Calculated properties

compound	symmetry	case	method	remark	result
tetragonal Rh2WMo3Ti6	I4mm	-	PET-OMat-S (machine-learned potential)	-	bulk modulus B 176 GPa
rhombohedral SrBaF2	R-3m	-	PBEsol	-	θD from elastic constants 222.4 K
rhombohedral Cu2Co5	R-3m	(11-20) facet, 6.2-Å-thick slab	r2SCAN	-	work function 4.47 eV
rhombohedral Zn3BeSeS3	R3m	-	PBEsol	-	ε(0) 8.9
TiCrC	P-62m	Ge substituting for C (9-fold site), 1 in 9	r2SCAN	-	mean density of states in a window of roughly ±0.4 eV centred on EF 0.418 states/eV per atom; DOS spin polarization near EF -49.87 %; net magnetic moment of the simulation cell (spin only) 10.54 Bohr magnetons; highest spin moment of any atom 1.539 Bohr magnetons
cubic Sn2Zn	Fm-3m	substitutional Li on the Zn site, on 1 of 8 sublattice sites	LDA	doubtful	mean density of states in a window of roughly ±0.4 eV centred on EF 0.320 states/eV per atom
MgLaNi4	F-43m	neutral Mg vacancy, 24-atom cell	LDA	-	mean density of states in a window of roughly ±0.4 eV centred on EF 0.928 states/eV per atom
tetragonal GaMnGe	P4/nmm	substitutional Pb on the Ge site, Pb doping level: 25%	PBEsol	-	mean density of states in a window of roughly ±0.4 eV centred on EF 0.629 states/eV per atom; DOS spin polarization near EF -20.15 %; net magnetic moment of the simulation cell (spin only) 7.872 Bohr magnetons; highest spin moment of any atom 2.051 Bohr magnetons
hexagonal Zn2CuIrBa4	P-6m2	(11-20) facet, 11.1-Å-thick slab	HSE06	-	mean density of states in a window of roughly ±0.2 eV centred on EF 0.512 states/eV per atom
monoclinic Pt2CoRh6	C2/m	(100) facet, 10.8-Å-thick slab	PBEsol	-	computed band gap 0.00 eV
monoclinic AlZn3Ca2	Cm	(010) facet, 6.7-Å-thick slab	MACE-MPA-0 (machine-learned potential)	-	surface energy 0.85 J m-2
trigonal NiCo2PdGe2	P3m1	-	PBEsol	-	magnetization M 0.06 μB per atom
tetragonal RhTi2	I4/mmm	substitutional Hf on the Rh site, on 1 of 9 sublattice sites	r2SCAN	-	a 3.109 angstrom; c lattice constant 9.646 angstrom; average distance from the impurity site to the 8 nearest atoms 2.761 angstrom; relative change in volume per atom 2.208 %
orthorhombic TaZr2CrC4	Cmmm	neutral missing C atom (next to 1 Cr, 1 Ta and 4 Zr), 32-atom host supercell	r2SCAN	-	mean outward relaxation of the nearest neighbours around the defect 0.075 angstrom; maximum displacement of a host atom from its unrelaxed position 0.165 angstrom
tetragonal CuPdCo2O	P4/mmm	-	PBEsol+SOC	-	mean density of states in a window of roughly ±0.4 eV centred on EF 1.062 states/eV per atom; highest spin moment of any atom 1.337 Bohr magnetons; largest single-atom μ_orb (magnitude) 0.057 Bohr magnetons
monoclinic W6Si3CN2	P2	-	PET-MAD-S 1.6 (machine-learned potential)	-	E_f -0.01 eV atom⁻¹